Computed values

(112̄0)-oriented Ru₅Co₃ surface (P3m1), 6.6 Å film
functional: r²SCAN
remark: doubtful
E_surf: 2.86 J m⁻²

(001)-oriented Sc₂N surface (I4₁/amd), 11.8 Å film
functional: r²SCAN+rVV10
remark: doubtful: it includes the strain energy of another functional's geometry
E_surf: 1.49 J m⁻²

Sr2Ga3 (Cmcm), (001) surface, 6.5 Å film
functional: GGA-PBEsol
E_surf: 0.87 J m⁻²

(101̄0)-oriented CuAuO₂ surface (P6₃/mmc), 5.2 Å film
functional: optPBE-vdW
remark: doubtful: it includes the strain energy of another functional's geometry
E_surf: 0.29 J m⁻²